First-principles data

Formula & Symmetry & System & Functional & Remark & Energy of substitution [eV] \\
\hline
W3V2C2N3 & P3m1, trigonal & sulfur incorporated on the nitrogen sublattice (next to 6 W), 1 in 12 & BEEF-vdW & doubtful: it includes the strain energy of another functional's geometry & 2.81 \\
CuNa5O2S & P4/mmm, tetragonal & magnesium incorporated on the copper sublattice, 1 in 4 & MACE-MPA-0 (machine-learned potential) & - & -0.73 \\
cubic rhenium trioxide & - & hydrogen incorporated on the oxygen sublattice, 1 in 24 & r2SCAN & doubtful & 3.14 \\
WTiZr3Si3 & P-6c2, hexagonal & scandium incorporated on the zirconium sublattice, 1 in 12 & r2SCAN & - & -0.01 \\